Calculated properties

InAl3As4 [P-43m], Sc on In's site, an ordered alloy | HSE06 | nearest-neighbor Sc-As distance (charge state 0) 2.60 angstrom | off-center displacement of Sc (charge state 0) 0.01 angstrom